{"compound": "Na21CaZr12O35(NO2)", "space_group": "Cm", "method": "derived from DFT (r2SCAN)", "band gap of the r2SCAN run from which G0W0 starts [eV]": 3.01}
{"compound": "Cs12GaGe4NbS18", "space_group": "Cm", "method": "derived from DFT (r2SCAN)", "band gap of the r2SCAN run from which G0W0 starts [eV]": 2.10}
{"compound": "As1 Rb3 Se4", "space_group": "Pnma, #62", "system": "start: r²SCAN", "method": "derived from DFT (r2SCAN)", "band gap of the r2SCAN run from which G0W0 starts [eV]": 1.72}
{"compound": "Fe1 O4 Rb1 Si1", "space_group": "P31c, #159", "system": "start: r²SCAN", "method": "DFT (r2SCAN)", "band gap of the r2SCAN run from which G0W0 starts [eV]": 2.76}